Simulation summary

We ran r²SCAN on one boron atom captured by a single vacancy in ruthenium (P63/mmc, hexagonal) (remark: not checked against measurements) and found that its log₁₀(N_vac/N_host) for a trapped B fraction of 0.5 at T = 100 °C is -26.2, its log₁₀(N_vac/N_host) for a trapped B fraction of 0.5 at T = 400 °C is -15.3 and its log₁₀(N_vac/N_host) for a trapped B fraction of 0.5 at T = 800 °C is -10.3.

When B trapped at a vacancy of Ti in TiAl (P4/mmm) is calculated with PBEsol on rescaled r²SCAN geometries (remark: not checked against measurements; run without spin, though r2SCAN would give the crystal moments; it has a very soft mode at the vacancy, so its vibrations are rough), the log₁₀(N_vac/N_host) for a trapped B fraction of 0.5 at T = 100 °C is -7.0, the log₁₀(N_vac/N_host) for a trapped B fraction of 0.5 at T = 400 °C is -4.7 and the log₁₀(N_vac/N_host) for a trapped B fraction of 0.5 at T = 800 °C is -3.6.